Calculated properties

Calculations on the Si(CH₃)₄ + SiH₃N(CH₃)₂ → Si(CH₃)₃(N(CH₃)₂) + SiH₃CH₃ ligand-transfer reaction in the gas phase with PW6B95-D3(BJ)//ωB97X-D3(BJ) (remark: not checked against measurements) yield a ΔH‡ (298 K, singlet path, vs. separated reactants) of 202.9 kJ mol⁻¹.
Calculations on an K atom dissolved interstitially in amorphous Y₂Si₂O₇ (defect charge +1, ensemble average over cells) with HSE06 on r²SCAN geometries (remark: not checked against measurements; a learned potential made the glass; a lower path may be missing) yield a migration barrier over 10 Å from the lowest-energy site of 3.58 eV.
With HSE06, we obtain for a Si antisite on the C site in β-CSi (total magnetic moment 1 μB for q = +1 and 0 μB for q = 0) (remark: the carrier changes its orbital on the way; such barriers missed their lab check, and real ones can be far lower) a height of the crossing point above the initial-state minimum in the configuration coordinate diagram, electron capture at q = +1 of 1.23 eV, a ΔEb for e⁻ capture (Marcus), initial charge state +1 of 1.75 eV and a Marcus barrier for hole capture in charge state 0 of 0.00 eV.
With r²SCAN, we obtain for F-43m ZnTe containing 2.8×10²⁰ cm⁻³ of Na_Zn defects (1.56% of Zn sites) (periodically arranged neutral impurities, cell dimensions from r2SCAN+rVV10 for the undoped crystal, no spin-orbit interaction) (remark: not checked against measurements) a theoretical EC − EV of the undoped host of 1.861 eV.
Calculations on a complex of Si replacing Ga and N replacing As in zinc blende AsGa (defect charge -1, Cs point symmetry) with HSE06 at r²SCAN's lattice yield a bond length r(Si–N) at the defect centre (64-site cell, one-point Brillouin-zone sampling) of 1.720 Å.
With r²SCAN, we obtain for a Ga atom (bonded to 4 O; 2.94 Å from the defect) at interstitial H (charge +1; as a hydroxyl; nearest metals Ga at 2.3 Å, Zn at 2.5 Å, Zn at 2.5 Å, Ga at 2.9 Å and Ga at 3.1 Å) in amorphous oxide of Ga and Zn in the atomic ratio 2:1 (remark: such values missed their lab check; a learned potential made the glass) a ⁷¹Ga NMR quadrupolar coupling parameter C_Q of -8.1 MHz and a quadrupole asymmetry parameter η of 0.61.
Calculations on a Si atom (bonded to 3 O at 1.62 to 1.63 Å and 1 Si at 2.55 Å; 1.3 Å from the defect's centre; 5.3 Å into the amorphous SiO2 from the other interface) at an O vacancy (charge 0; 5.5 Å into the amorphous SiO2 from the interface) in a stack of SiO₂ on (110)-oriented Si₀.₇₅Ge₀.₂₅ strained to match the silicon lattice with PBEsol ΔSCF on HSE06 geometries (remark: atoms' shifts narrowly missed their lab check; one small model of the interface; a final state kept from drawing electrons into an empty level; the frozen core made Si's shifts 12% too large in test molecules) yield a ΔBE (Si 2p, same atom, with defect minus without) of -0.52 eV, an initial-state Si 2p binding energy shift relative to the same atom in the defect-free structure of 0.04 eV and a screening part of the defect-induced Si 2p core-level shift (same atom, with vs. without the defect) of -0.56 eV.
With rev-vdW-DF2 with HSE06 band edges, we obtain for the N interstitial in ordered Mg₀.₂₅Zn₀.₇₅Se [P4̄3m] (ordered structure, atoms exchanged with the bulk elements) (remark: a lower state may be missing; not checked against measurements) a defect formation energy E^f for a mid-gap Fermi level of 3.27 eV and a defect charge state q (EF at midgap) of 0.00 e.
Calculations on the reaction AsH2C(CH3)3(g) → AsHC(CH3)3* + H* (dissociative adsorption) at the two atoms of one dimer (bare Ge and bare Ge) on otherwise Cl-terminated Ge(001)-(2×1) (2.56 nm² slab cell) with HSE06-D3(BJ)//r²SCAN+rVV10 with a ωB97M-V cluster correction (remark: r2SCAN+rVV10 missed its lab check on barriers) yield an activation barrier from the adsorbed state of 1.42 eV, a saddle-point energy relative to the separated reactants of -0.56 eV and an activation energy of the reverse reaction of 1.44 eV.
With HSE06 ΔSCF, we obtain for an O atom (bonded to 3 Hf at 1.95 to 2.24 Å; 5.6 Å into the amorphous HfO2 from the interface) in a stack of amorphous InGaZn₄O₇ with an amorphous HfO₂ overlayer (remark: atoms' shifts narrowly missed their lab check; one small model of the interface) a core-level shift (CLS) of O 1s from its mean binding energy at interior sites of the amorphous HfO₂ of 0.34 eV.
Calculations on a gain peak (mostly the O-H stretch of weakly hydrogen-bonded OH bonded to Si; the higher in wavenumber of 2 such) in the infrared difference spectrum (after less before, reacting groups only, field normal to the surface, 20 cm-1 line width) of the step Hf-O-H* + AlMe3 → Hf-O-AlMe2* + CH4 (earlier: HfCl4 binds at O-H and loses Cl as HCl, then H2O replaces the grafted group's Cl with OH, releasing HCl (three times)) on α-cristobalite SiO₂(101) slab bearing 4.9 single silanols (≡Si-OH) per square nanometer of surface (lateral cell size 1.6 nm²) with r²SCAN+rVV10 (remark: not checked against measurements; the product may have lower forms) yield an increase in IIR per cell, reported as one line of the same peak amplitude of 11 km/mol.
With r²SCAN+rVV10, we obtain for the reaction O-H* + O-Ti(OtBu)3* → (O)2Ti(OtBu)2* + tBuOH (later ligand exchange; following O-H* + Ti(OtBu)4 → O-Ti(OtBu)3* + tBuOH; the grafted Ti is bonded to one O and one OH of the surface) on anatase TiO₂(001) ALD starting surface with 4.7 terminal hydroxyls (OH) per nm² (1.28 nm² slab cell) (remark: this method missed its lab check on barriers; the path ends above the lowest product, and the step's own rise may be far lower) an overall kinetic barrier for reaction and desorption (largest cumulative climb between any state and a later one) of 1.59 eV.
With HSE06-D3(BJ)//r²SCAN+rVV10 with a ωB97M-V cluster correction, we obtain for the reaction Cl* + H* → HCl(g) (recombinative desorption) at the two atoms of the upper terrace's last dimer (Si-Cl and Ge-H) on otherwise H-passivated Si(001)-2×1 surface with rebonded SB steps (4.73 nm² slab cell) (remark: not checked against measurements) an energy change of reaction, final state = separated products of 2.74 eV, a reaction energy, final state = products on the surface before desorption of 2.51 eV and a desorption energy of the gaseous product of 0.23 eV.
With HSE06 on r²SCAN geometries, we obtain for an O atom (bonded to 4 Zn; 3.57 Å from the defect) at interstitial H (charge -1; as a hydroxyl; nearest metals Zn at 2.7 Å, In at 2.7 Å, Zn at 2.8 Å, Zn at 3.1 Å and Zn at 3.1 Å) in amorphous oxide of In and Zn in the atomic ratio 1:2 (remark: such values missed their lab check; a learned potential made the glass; it may ionize in a larger cell; metals trap two of the electrons, and in HSE06 such forms are almost never as stable as charge +1; includes a lasting rearrangement of the glass; the sign means little, as η is near 1) a ¹⁷O quadrupolar coupling constant C_Q of -2.70 MHz.
Calculations on a Ti atom (bonded to 4 I, and to Co and 3 Si of the surface) of intact adsorbed TiI4 on adsorbate-free CoSi₂(111) cut to expose an intact Si-Co-Si sandwich layer (adsorbed at a surface density of 0.91 × 10¹⁴ per cm²) with PBEsol ΔSCF on r²SCAN+rVV10 geometries (remark: not checked against measurements; partly dissociated, with a bond stretched by over 18%; at best metastable, as a reacted form is lower; less sure for a transition metal in a compound) yield a core-level Ti 2p3/2 binding-energy shift (relative to Ti bonded to 4 I in gaseous titanium tetraiodide, after adding the adsorbate-free surface's work function) of -2.85 eV.
Calculations on the Mn_Cu-B_i pair in Cu [Fm3̄m] (periodic simulation cell of 108 sites) with r²SCAN (remark: not checked against measurements; the lone B has another site of nearly the same energy) yield a binding energy of the lowest-energy configuration found (positive = attractive) of -0.009 eV.
With RPBE//rev-vdW-DF2, we obtain for the loss of one O atom from adsorbed PFO to the Co(0001) surface, leaving PF* and O* an energy barrier for the surface reaction from the adsorbed initial state of 0.93 eV.
With r²SCAN, we obtain for Cr migration by the interstitial mechanism in V2AlC [P63/mmc] a Cr magnetic moment in the lowest-energy configuration of 1.33 μ_B, a relaxation volume in the lowest-energy state of 13.8 Å^3, a minimum Cr-Al distance in the ground state of 2.19 Å and a minimum Cr-V distance in the ground state of 2.46 Å.
Calculations on the aqueous cleavage of the Sn-O bond of Sn(OH)3-OIn(OH)2(H2O) (a cluster model of an oxide of In, Ga, Zn or Sn, such as IGZO or ITO) by F⁻ (extra explicit waters: 3, etchant: 1 M, path: new group binds to the metal first) with ωB97M-V/SMD//B3LYP-D4 (remark: this method missed its lab check; includes the metal's uptake of water; the metal may hold too few waters; forms with a further bridge, which can be much lower, were left out) yield a Gibbs free energy of the reactant complex relative to the separated reactants at 25 °C of -83.2 kJ mol⁻¹, a free energy of the Sn–F bond-forming transition state TS1 relative to the isolated reactants at 25 °C of -46.5 kJ mol⁻¹, a ΔG(INT) relative to isolated reactants (bond unbroken, new metal-bound group other than H₂O, T = 25 °C) of -107.0 kJ mol⁻¹ and a ΔG(separated reactants → product complex) at 25 °C of -74.3 kJ mol⁻¹.
Calculations on an O atom (bonded to 3 In; 3.23 Å from the defect) at an O vacancy (charge 0; the missing O was bonded to 4 In; nearest metals In at 1.6 Å, In at 1.9 Å, In at 2.0 Å, In at 2.7 Å and In at 3.6 Å) in amorphous In-Ga-Zn-O (In:Ga:Zn = 4:1:1) with r²SCAN (remark: such values missed their lab check; a learned potential made the glass) yield a ¹⁷O quadrupolar coupling constant C_Q of 5.36 MHz and a quadrupole asymmetry parameter η of 0.38.
Calculations on P on O's site in β-Ga2O3 [C2/m] (on the O site with 3 Ga neighbours at a mean 1.91 Å, net spin 1 μB at charge 0 and 0 μB at charge -1) with HSE06 (remark: one charge is never the lowest (negative U); such values missed their lab check) yield a Franck–Condon relaxation energy in charge state 0 after a vertical transition from charge state -1 of 1.08 eV, a S (q = 0, from the q = -1 geometry) of 34, an effective vibrational energy ħΩ of the charge 0 state along the 0/-1 configuration coordinate of 26 meV, a Franck–Condon relaxation energy in charge state -1 after a vertical transition from charge state 0 of 1.13 eV, a S (q = -1, from the q = 0 geometry) of 34 and an effective vibrational energy ħΩ of the charge -1 state along the 0/-1 configuration coordinate of 28 meV.
With DD-PBE0 on HSE06 geometries, we obtain for Mo on Ga's site in wurtzite GaN [P63mc] (charge +1, spin 1, about C3v symmetry, nucleus: Ga with 4 N at 1.94 to 1.98 Å, 3.27 Å from the atom with the most spin, mean of 3 alike) a ⁶⁹Ga quadrupolar coupling constant CQ of 10.6 MHz and a Voronoi spin population of the atom of 0.012 electrons.
Calculations on gaseous SnH2Et2 (name: diethyldihydridotin) with binary-encounter-Bethe (BEB) theory on G0W0 levels//ωB97X-D3(BJ) (remark: not checked against measurements) yield a total electron impact ionisation cross-section at 70 eV of 17.4 Å², a total electron impact ionisation cross-section at 100 eV of 16.5 Å², a total electron impact ionisation cross-section at 200 eV of 12.6 Å², a total electron impact ionisation cross-section at 500 eV of 7.16 Å² and a total electron impact ionisation cross-section at 1000 eV of 4.28 Å².
Calculations on vapor-phase GeH₄ addition to MoO₂Cl₂ producing Mo(GeH₃O)(OH)Cl₂ with ωB97M-V//ωB97X-D3(BJ) (remark: not checked against measurements) yield a ΔH‡ (298 K, singlet path, vs. separated reactants) of 176.4 kJ mol⁻¹.